In2Ga3AlN6 in Pm, neutral Ga vacancy (site 2 of 3), 24-atom cell; DFT (PBE); mean radial displacement of the defect's first coordination shell (positive outward): 0.230 angstrom; maximum atomic displacement in the host lattice: 0.245 angstrom
ordered CdSe0.75Te0.25 in P4/mmm, Sb substituting for Te, 1 in 4; r2SCAN meta-GGA (remark: doubtful); substitution energy E_sub: 1.26 eV
BaNCSCl in P21/m; r2SCAN meta-GGA; calculated E_g: 4.50 eV
MoSeTe, two-dimensional structure; r2SCAN meta-GGA; calculated max. energy gap near E_F: 0.204 eV; calculated HOMO-LUMO energy gap ΔE_HL: 0.204 eV